Simulation summary

r2SCAN+rVV10 run on Ge(001)-(2×1), bare except at the reaction site, reaction Ga(CH3)2* → GaCH3* + CH3* (decomposition of an adsorbed fragment; the group's CH3 moves to a surface Ge atom that is three or more bonds from its site, and its Ga atom bonds to a surface Ge atom that is two bonds from its site) at the two atoms of one dimer (Ge-Ga(CH3)2 and Ge-CH3), surface cell area 2.56 nm² finished: C-Ge distance at the transition state (a bond that the reaction forms) = 2.30 Å, Ga-Ge distance at the transition state (a bond that the reaction forms) = 3.97 Å, Ga-C distance at the transition state (a bond that the reaction breaks) = 2.24 Å, lower bound on the transition state's imaginary frequency = 300 cm-1